When rock-salt NaBr (pressure: 3 GPa) is calculated with r²SCAN, the reciprocal of the direction-averaged inverse hole effective mass is 0.928 m0 and the temperature of fusion (T_fus) is 1493 K. When NaBr (NaCl type, Fm-3m) at ambient pressure is measured, the melting point is 1013 K.
We ran PBEsol on SnZrS4 [P-4m2] (pressure: 4 GPa) (remark: doubtful) and found that its D(E) averaged from about 0.2 eV below to about 0.2 eV above E_F is 0.105 states/eV per atom.
When HfSSe [R3m] (-1% axial strain in the [1-100] direction) is calculated with PBE, the ΔE vs. the undeformed cell is 0.702 meV/atom and the σ (uniaxial, tension positive) is -0.710 GPa.
When LaVO3 [Pnma] is calculated with PBEsol, the calculated band-gap energy is 0.00 eV. Measurements on it find an optical gap of 1.0 eV (indirect absorption edge, approximate).